First-principles data

According to DFT-PBEsol, GaAl4P2As3 [I-4m2] (+0.75% uniaxial strain along [110]) (remark: without LO-TO splitting) has a highest Γ-point phonon frequency of 427 cm⁻¹.
At the TASK level, CsRbAu2Te2Se4 [C2] (-0.5% uniaxial strain along [100]) shows a calculated smallest direct gap of 2.037 eV.
At the DFT (LDA) level, Mg₂Sc₂Ni [I4/mmm] (under biaxial strain of +2% in the (001) plane) shows a volume of 19 A^3/atom.
At the MS2 level, V2CoC [R3m] (remark: doubtful: it includes the strain energy of another functional's geometry) shows a ΔHf of -0.2 eV/atom.